DFT results

We ran PBEsol on HSE06 geometries on a defect pair of a substitutional Hf impurity at the Al site and a substitutional C impurity at the N site (Hf_{Al}–C_{N}) in AlN (aluminum nitride) (charge -1, spin 1/2, about Cs symmetry, nucleus: Al with 4 N at 1.85 to 1.91 Å, 5.29 Å from the atom with the most spin) (remark: the isotropic part lacks core polarization) and found that its isotropic component of the aluminum-27 hyperfine interaction is 42.4 MHz and its ²⁷Al dipolar hyperfine coupling b (A∥ = a_iso + 2b) is 1.30 MHz.